Simulation summary

disodium hexahydroxoplatinate (space group P-3) by r²SCAN+rVV10 → distance to the next valence band 0.22 eV
SrBaAs₂ (space group P-62m) by r²SCAN+rVV10 → distance to the next valence band 0.00 eV
K3Sm2TbTe6 (space group C2/m) by r²SCAN+rVV10 → distance to the next valence band 0.00 eV
PbRb₃F₇ (space group Cm) by r²SCAN → distance to the next valence band 0.30 eV
Rb₆IBr₅ (space group C2/m) by r²SCAN+rVV10 → distance to the next valence band 0.00 eV
Sc₃Tl₂KF₁₂ (space group R-3m) by r²SCAN → distance to the next valence band 0.30 eV
Na2DyBiSe4 (space group P2/m) by r²SCAN+rVV10 → distance to the next valence band 0.74 eV
CdHf(BO3)2 (space group R-3) by r²SCAN → distance to the next valence band 0.51 eV
lead magnoniobate (space group Cm) by r²SCAN → distance to the next valence band 0.16 eV
Ga₁₀Ba₃GeO₂₀ (space group C2/m) by r²SCAN → distance to the next valence band 0.02 eV
Tl5ScS4 (space group C2/m) by r²SCAN+rVV10 → distance to the next valence band 0.26 eV
C7H8AuBrN2 (space group P-1) by r²SCAN+rVV10 → distance to the next valence band 0.05 eV
C₁₃H₁₃NO₂S (space group P-1) by r²SCAN+rVV10 → distance to the next valence band 0.00 eV
LaCu3Se3 (space group P-31m) by r²SCAN → distance to the next valence band 0.00 eV
ThFr₂Br₆ (space group Fm-3m) by r²SCAN+rVV10 → distance to the next valence band 0.00 eV
AgRbH₂ (space group I-42d) by r²SCAN → distance to the next valence band 0.27 eV